Computed values

Na<sub>2</sub>PbI<sub>4</sub> (Cmmm, orthorhombic), point defect Ga<sub>Pb</sub>, 1/4 substitution by r2SCAN meta-GGA → total spin moment per cell 1 μ_B, maximum local spin moment 0.342 μ_B
HfRhCoGa (F-43m, cubic), (1 1 0) slab, 8.6 Å thin film by DFT (PBEsol) → calculated band-gap energy 0.00 eV
Ba2Zn3GaSn4 (P-4m2) by r2SCAN+SOC → electronic DOS in a window of about ±0.4 eV centered on the Fermi energy 0.270 states/eV per atom
Sr2Pd2Ga (C2/c), (100) surface, 9.8 Å film by MACE-MPA-0 (machine-learned potential) → specific surface energy 0.54 J/m^2
CaYAuGe (F-43m, cubic), point defect Al<sub>Ge</sub>, 1/8 substitution by r2SCAN+SOC → electronic DOS in a window of about ±0.4 eV centered on the Fermi energy 0.294 states/eV per atom
RuPtNi3Al5 (P4mm), Fe substituting for Al (site 2 of 5), 1 in 20 by SevenNet-l3i5 (machine-learned potential) → ΔE<sub>sub</sub> 1.45 eV
HfRhZn<sub>2</sub> (Cmm2, orthorhombic) by r2SCAN meta-GGA → electronic DOS in a window of about ±0.4 eV centered on the Fermi energy 0.537 states/eV per atom
Ag<sub>2</sub>GeS<sub>2</sub>Se (Cmc2<sub>1</sub>, orthorhombic), (1 0 0) slab, 5.9 Å thin film by HSE06 hybrid DFT → mean nearest-neighbor separation 2.307 Å, film thickness measured between the outermost atomic centers 3.842 Å, shortest nearest-neighbor distance 2.190 Å
Mg2Pt3Pd8 (P-1) by r2SCAN meta-GGA → a 4.775 Å, cell parameter along the b axis 6.240 Å, c-axis lattice parameter 7.316 Å
GdNi<sub>2</sub> (Fd-3m, cubic), point defect Ca<sub>Gd</sub>, 12.5% Ca doping by HSE06 hybrid DFT → electronic DOS in a window of about ±0.4 eV centered on the Fermi energy 0.453 states/eV per atom, spin polarization P close to the Fermi level 44.94 %, total spin moment per cell 48.09 μ_B, maximum local spin moment 7.400 μ_B
Y5Ge4 (C2/m) by DFT (PBEsol) → formation energy from the elements -0.89 eV per atom
HfTiTe4 (P2/m), Lu substituting for Hf, 1 in 4 by MACE-MPA-0 (machine-learned potential) (remark: doubtful: it includes the strain energy of another functional's geometry) → ΔE<sub>sub</sub> -0.44 eV
Sr<sub>3</sub>Pd<sub>4</sub>Bi<sub>2</sub>Sb<sub>2</sub> (P-3m1, trigonal), point defect Pb<sub>Bi</sub>, 1/8 substitution by HSEsol → electronic DOS in a window of about ±0.4 eV centered on the Fermi energy 0.255 states/eV per atom
Pt2AgZn2 (P4/mbm), (100) surface, 7.3 Å film by SCAN+rVV10 → calculated band-gap energy 0.00 eV
MgCdZnSe<sub>3</sub> (Cm, monoclinic), neutral point defect V<sub>Zn</sub>, 36 atoms/cell by DFT (PBEsol) (remark: doubtful: the moment doesn't fit the electron count, so bands are partly filled on this k-mesh) → total spin moment per cell 1.418 μ_B, maximum local spin moment 0.162 μ_B
Hf<sub>4</sub>SiN<sub>3</sub> (P6<sub>3</sub>/mmc, hexagonal), neutral point defect C<sub>i</sub>, 48-atom cell, chemical potentials of the pure elements by HSE06 hybrid DFT (remark: doubtful: it includes the strain energy of another functional's geometry) → ΔE<sub>f</sub> 0.11 eV